DFT results

(010)-oriented In4GaPSb4 surface [Cm, #8], 6.7 Å slab by HISS -> EA 4.37 eV
(110)-oriented Ti2CrZn surface [P4/mmm, #123], 8.7 Å slab by TM -> electron work function 4.55 eV
CuGa2Te4 [P-42m, #111], neutral Ga_Cu center, 28-atom cell, chemical potentials of the pure elements by BEEF-vdW (remark: doubtful: it includes the strain energy of another functional's geometry) -> ΔE_f -0.84 eV
Ba4SrB3N6 [Im-3m, #229], neutral Vac_N center, 28-atom simulation cell by DFT (PBEsol) -> density of states within about 0.4 eV of the Fermi energy 0.429 states/eV per atom
In4PN3 [P63mc] by hybrid DFT (HSE06) (remark: doubtful: it includes the strain energy of another functional's geometry) -> ΔH_mix relative to InN (P63mc) and InP (P63mc) 96.78 meV/atom
Sr4Mg3, slab model of the (110) surface, roughly 9 angstroms thick by hybrid DFT (HSE06) -> calculated band gap 0.00 eV
La2Co4Ge3As [P4mm, #99], neutral As_i center, 30-atom simulation cell by DFT (r2SCAN) -> largest displacement of a host atom 1.235 Å
(100)-oriented Ga2Al3O8 surface [C2/m, #12], 4.5 Å slab by DFT-LDA -> electron work function 6.74 eV
kesterite-type Cu2ZnGeS4, Pt_Zn center, 1 out of 5 by DFT (r2SCAN) -> substitutional energy 2.57 eV
In8TeS2Se5 [P3m1, #156], neutral Vac_Se center (site 5 of 5), 48-atom simulation cell by HISS+SOC -> calculated widest DOS gap near the Fermi level E_F 0.683 eV, calculated electronic gap between occupied and empty levels 0.683 eV
IrPt2B2 [C2/m, #12] by DFT (r2SCAN) -> calculated band gap 0.00 eV
Cu2CrS4 [I-42m, #121] by rVV10 (remark: doubtful: the gap is so narrow that the bands may be inverted) -> orientationally averaged effective hole mass (harmonic average) 0.762 m_0
Li6Be3Si2Ge [Imm2, #44] by DFT (r2SCAN) (remark: doubtful) -> CBM effective mass 0.41 m_0
NiPtBi2 [P-3m1, #164] by optB86b-vdW -> density of states within about 0.2 eV of the Fermi energy 0.559 states/eV per atom, Fermi-surface average of v_F 7.282 10⁵ m/s
Ti2VFe [P4/mmm, #123] by DFT (PBEsol) -> Debye temperature Θ_D from the average sound velocity 458.4 K
MgZn3Ge2O8 [R-3m, #166] by DFT (PBEsol) -> ε_∞ (isotropic average) 4.300, static refractive index n(0) averaged over directions 2.074